Simulation summary

- Mo(110) (clean) vs. a-SiO$_{2}$ (4.1 OH nm⁻²), initial uptake of bis(cyclopentadienyl)ruthenium with no inhibitor, precursor partial pressure 10 Pa: transition-state theory on rev-vdW-DF2//r²SCAN+rVV10 (no better than guessing on published processes) (remark: this method missed its lab check on sticking probabilities; first steps on ideal surfaces, not a film's selectivity; one patch of a glass that a learned potential made; the slab has a lower form; this approach missed its lab check on selectivity; uptake on Mo(110) may be too high) log10(R_Mo(110)/R_SiO$_{2}$) for uptake at 150 °C 18.1, log10(R_Mo(110)/R_SiO$_{2}$) for uptake at 250 °C 14.6, log10(R_Mo(110)/R_SiO$_{2}$) for uptake at 350 °C 12.2